PBEsol ΔSCF on r2SCAN+rVV10 geometries predicts that a C atom (in C4H10Ga; bonded to 3 H and C; C-C 1.53 Å) of reacted GaEt3 (split into C4H10Ga (on Mo) and C2H5 (on Mo)) on adsorbate-free Mo (110) facet (surface coverage 0.89 nm⁻²) (remark: not checked against measurements; other products may be lower; a charge-transfer final state, so the main line may lie higher) has a C 1s core-level shift vs. C bonded to 3 H and C in gaseous TEGa (adsorbate-free surface work function added) of -0.93 eV.
PBEsol ΔSCF on r2SCAN+rVV10 geometries gives a C atom (in C14H17Ru; bonded to H, 2 C and Ru; one of 4 alike) of reacted Ru(EtCp)2 (split into C14H17Ru (on Ir) and H (on Ir)) on bare Ir(111) (coverage 0.98 per nm²) (remark: not checked against measurements; other products may be lower; a charge-transfer final state, so the main line may lie higher) a shift in carbon 1s binding energy from that of carbon bonded to H, 2 C and Ru in gaseous bis(ethylcyclopentadienyl)ruthenium, 1.43, 1.43 and 2.18 Å from its non-hydrogen neighbors, once the adsorbate-free surface's work function is added of 0.26 eV.
r2SCAN ΔSCF on r2SCAN+rVV10 geometries gives a C atom (bonded to 4 C) of intact adsorbed tBuCOOH on Ru(0001) slab with an ordered (2×2) overlayer of O adatoms in threefold hcp positions (¼ monolayer) (surface coverage 0.99 nm⁻²) (remark: not checked against measurements; the hole is probably overscreened in this small cell) a core-level C 1s binding-energy shift (relative to C bonded to 4 C in gaseous tBuCOOH, after adding the adsorbate-free surface's work function) of -0.48 eV and a final-state (screening) part of the C 1s shift (relative to C bonded to 4 C in gaseous tBuCOOH, after adding the adsorbate-free surface's work function) of -1.44 eV.
HSE06 ΔSCF on r2SCAN+rVV10 geometries gives a C atom (in CH3; bonded to 3 H, and to Zn of the surface) of reacted GaMe3 (split into C2H6Ga (on O) and CH3 (on Zn)) on hydroxylated wurtzite ZnO(0001) (5.6 bridging OH/nm²) (surface coverage 0.92 nm⁻²) (remark: not checked against measurements; the slab has an unscreened polarization field; other products may be lower) a C 1s CLS (ref.: C bonded to 3 H and Ga in GaMe3 gas) of -3.11 eV.
HSE06 ΔSCF on r2SCAN+rVV10 geometries gives a C atom (in C9H21HfO3; bonded to H, O and 2 C; one of 3 alike) of the adsorbed product of the step O-H* + Hf(OiPr)4 → O-Hf(OiPr)3* + iPrOH on α-cristobalite SiO2(101) with 4.9 single silanols per nm² (coverage 0.61 per nm²) (remark: not checked against measurements; the product may have lower forms) a core-level C 1s binding-energy shift (relative to C bonded to H, O and 2 C in gaseous Hf(OiPr)4) of 0.09 eV.
PBEsol ΔSCF on r2SCAN+rVV10 geometries predicts that a C atom (in CH3; bonded to 3 H, and to Si of the surface) of reacted AlMe3 (split into C2H6Al (on Ge) and CH3 (on Si)) on Si0.5Ge0.5(100)-(2×1) with the dangling bond of every dimer atom saturated by one H (surface coverage 0.82 nm⁻²) (remark: not checked against measurements; one random arrangement of the alloy; other products may be lower) has a C 1s BE shift from the vapor-phase AlMe3 value for C with bonds to 3 H and Al of -0.73 eV.
PBEsol ΔSCF on r2SCAN+rVV10 geometries gives a C atom (in C4H12NSi; bonded to 2 H, N and C; one of 2 alike) of the adsorbed product of the step Si-H* + SiH2(NEt2)2 → Si-SiH2(NEt2)* + HNEt2 on hydrogen-passivated Si(100)-2×1 surface with a single H on every dimer atom (surface coverage 0.85 nm⁻²) (remark: not checked against measurements; the product may have lower forms) a core-level C 1s binding-energy shift (relative to C bonded to 2 H, N and C in gaseous SiH2(NEt2)2) of -0.69 eV.
r2SCAN ΔSCF on r2SCAN+rVV10 geometries predicts that a C atom (in C9H24HfN3; bonded to 3 H and C; one of 3 alike) of the adsorbed product of the step N-H* + Hf(NEtMe)4 → N-Hf(NEtMe)3* + HNEtMe on AlN(10-10) slab with each top Al terminated by a single NH2 and each top N by a single H (surface coverage 1.08 nm⁻²) (remark: not checked against measurements; the product may have lower forms) has a C 1s XPS chemical shift with respect to C bonded to 3 H and one C in gaseous tetrakis(ethylmethylamido)hafnium of -1.53 eV, an initial-state part of the C 1s shift (relative to C bonded to 3 H and C in gaseous Hf(NEtMe)4) of -0.47 eV and a final-state (screening) part of the C 1s shift (relative to C bonded to 3 H and C in gaseous Hf(NEtMe)4) of -1.06 eV.